Calculated properties

With r2SCAN, we obtain for HfZrGe2O8 (space group C2/m) an average Ge-site bond length (7 nearest neighbors) of 2.088 Å.

Calculations on HfGeO4 (space group Pc) with LDA yield an average Ge-site bond length (7 nearest neighbors) of 2.077 Å.